Simulation summary

formula & symmetry & method & remark & result \\
\hline
orthorhombic PdSe$_2$ & - & r2SCAN+rVV10 & - & elastic constant (C44) 5.4 GPa; elastic constant (C55) 10.7 GPa; elastic constant (C66) 51.6 GPa \\
orthorhombic Ca$_8$Cu$_3$In$_4$N$_5$ (calcium copper indium nitride) & Immm, orthorhombic & DFT (r2SCAN) & - & energy of formation -0.74 eV/atom \\
beta-Sn & - & DFT (r2SCAN) & - & states at the Fermi level per eV per atom of its element (Sn 5s) 0.067; states at the Fermi level per eV per atom of its element (Sn 5p) 0.36 \\
La2Rh2In & Immm & DFT (r2SCAN) & metallic, and in good metals electrons carry most of the heat & bulk over shear modulus 5.45; longitudinal sound speed 3.64 km/s; transverse sound speed 1.40 km/s; mean sound speed 1.58 km/s; Debye temperature 165 K; minimum lattice thermal conductivity 0.44 W/(m K) \\
tetragonal intermetallic AgIn$_4$Sn$_4$ & I-42m, tetragonal & DFT (r2SCAN) & - & states at Fermi level with spin-orbit coupling 0.50 per eV per atom \\
monoclinic intermetallic Fe$_6$Zn$_2$Ga & C2/m, monoclinic & DFT (r2SCAN) & - & mean Bader charge (Fe) 0.04 e; mean Bader charge (Zn) -0.06 e; mean Bader charge (Ga) -0.10 e \\
tetragonal RbAg$_2$PSe$_4$ & I-42m, tetragonal & r2SCAN+rVV10 & - & electron mass (in the ab plane) 0.17 m_e; electron mass (along c) 0.25 m_e \\
trigonal BaPaTaO$_6$ (barium protactinium tantalum oxide) & P-31c, trigonal & DFT (r2SCAN) & - & hole mass (in the ab plane) 2.1 m_e; hole mass (along c) 5.3 m_e \\